DFT results

Formula & Case & Functional & Remark & Result \\
\hline
t-phase Hf₀.₅Zr₀.₅O₂ (P42/nmc) with 6.25% Y (cation-site basis) and 1.56% compensating O vacancies (O-site basis) & coherent with the (111) plane of the polar phase at -3% biaxial strain, in its own most stable orientation, one SQS supercell (Hf₁₅Zr₁₅Y₂O₆₃) & r2SCAN+rVV10 & the tetragonal cell is distorted, and is tetragonal only on average & average Born effective charge of Y 3.93 e; average Born effective charge of Hf 5.09 e; average Born effective charge of Zr 5.22 e; average Born effective charge of O -2.58 e \\
monoclinic (P21/c) ZrO2 with Y on 6.25% of the cation sites and Nb on 6.25% of the cation sites & clamped to the polar phase's (001) plane at +2% biaxial strain, in its own lowest orientation, one quasi-random Zr28Y2Nb2O64 cell & r2SCAN+rVV10 & - & average Born effective charge of Y 4.00 e; average Born effective charge of Zr 5.32 e; average Born effective charge of Nb 6.29 e; average Born effective charge of O -2.65 e \\
monoclinic (P21/c) ZrO2 with Y on 3.12% of the cation sites, Sc on 3.12% of the cation sites and compensating vacancies on 1.56% of the O sites & stress-free, one quasi-random Zr30YScO63 cell & r2SCAN+rVV10 & - & average Born effective charge of Y 3.98 e; average Born effective charge of Zr 5.27 e; average Born effective charge of Sc 3.80 e; average Born effective charge of O -2.63 e \\
polar Pca2₁ HfO₂ with cation-site fractions of 3.12% Y and 3.12% Nb & no applied stress, one SQS realization with cell contents Hf₃₀YNbO₆₄ & r2SCAN+rVV10 & - & average Born effective charge of Y 4.02 e; average Born effective charge of Hf 5.21 e; average Born effective charge of Nb 6.15 e; average Born effective charge of O -2.60 e \\
Hf₀.₅Zr₀.₅O₂ in the monoclinic P21/c phase with cation-site fractions of 6.25% Y and 3.12% Ge and a compensating O-site vacancy fraction of 1.56% & no applied stress, one SQS realization with cell contents Zr₁₅Hf₁₄Y₂GeO₆₃ & r2SCAN+rVV10 & - & average Born effective charge of Y 3.93 e; average Born effective charge of Hf 5.13 e; average Born effective charge of Zr 5.23 e; average Born effective charge of Ge 3.99 e; average Born effective charge of O -2.57 e \\
polar Pca2₁ ZrO₂ with cation-site fractions of 6.25% Y and 6.25% Ta & (001) film, biaxial strain ε = -2%, one quasi-random cation arrangement in a Zr₂₈Y₂Ta₂O₆₄ cell & r2SCAN+rVV10 & - & average Born effective charge of Y 4.05 e; average Born effective charge of Zr 5.38 e; average Born effective charge of Ta 6.29 e; average Born effective charge of O -2.68 e \\
monoclinic (P21/c) HfO2 with Y on 12.5% of the cation sites and compensating vacancies on 3.12% of the O sites, with the dopants clustered on neighbouring sites & supercell of Hf₂₈Y₄O₆₂, σij = 0 for all components & r2SCAN+rVV10 & - & average Born effective charge of Y 3.86 e; average Born effective charge of Hf 5.06 e; average Born effective charge of O -2.54 e \\
P21/c monoclinic phase of ZrO₂ with Y dopants on 3.12% of cation sites and Nb co-dopants on 3.12% & no applied stress, one SQS realization with cell contents Zr₃₀YNbO₆₄ & r2SCAN+rVV10 & - & average Born effective charge of Y 3.99 e; average Born effective charge of Zr 5.31 e; average Born effective charge of Nb 6.25 e; average Born effective charge of O -2.65 e \\